Calculated properties

compound & symmetry & case & functional & remark & total magnetic moment per atom [μB/atom] \\
\hline
Cr5Al(110) surface & P4/mmm & 8.1 Å film & r²SCAN & doubtful & 0.61 \\
CoPt4Cu5(100) surface & P-1 & 8.5 Å film & HSE06 & - & 0.32 \\